Computed values

We ran HSE06 on the (100) surface of CaRuGa2 (space group Pnma) (11.0 Å film) (remark: doubtful) and found that its electron work function is 4.11 eV.
When a substitutional palladium impurity at the nickel site in wolframite-type WNiO4 (doped with 12.5% palladium) is calculated with HSE06 (remark: not the ground state), the theoretical width of the largest electronic gap close to E_F is 2.937 eV, the theoretical E_LUMO − E_HOMO is 2.937 eV, the M_tot per cell is 12 Bohr magnetons and the maximum spin magnetic moment on a single atom is 1.760 Bohr magnetons. As measured, undoped WNiO4 (wolframite, P2/c) has a band gap of 2.97 eV.
When tetragonal ordered Sn0.125Ge0.625Si0.25 (space group I-4) is calculated with LDA, the heat of formation is 0.03 eV/atom.
When monoclinic CrMoAs2P2 (space group Cm) is calculated with PBEsol, the volume per atom is 14.5 Å3/atom.
When a neutral La vacancy in CaLa2Zn (space group P4/mmm) (32-atom cell) is calculated with optPBE-vdW, the density of electronic states g(E) within roughly 0.4 eV on either side of the Fermi level is 1.299 states/eV per atom.
When HfZrCS (space group R3m) is calculated with PBEsol, the density of electronic states g(E) within roughly 0.4 eV on either side of the Fermi level is 0.166 states/eV per atom.
When a neutral Te vacancy (site 3 of 4) in Zr2TaNbTe8 (space group P-3m1) (36-atom cell) is calculated with r²SCAN+D3(BJ) (remark: doubtful: the cells may differ in a second way, such as a distortion that only some of them made, so their differences needn't come from the stated change), the displacement d_max of the most displaced host atom is 0.405 angstrom.
When a substitutional boron impurity at the zinc site in chalcopyrite ZnSiAs2 (site fraction 1/8) is calculated with r2SCAN, the a-axis lattice constant is 5.583 angstrom, the c-axis lattice parameter is 10.76 angstrom, the doped-site bond distance d_avg, averaged over the 4 nearest neighbours is 2.160 angstrom and the change in cell volume per atom is -2.458 %.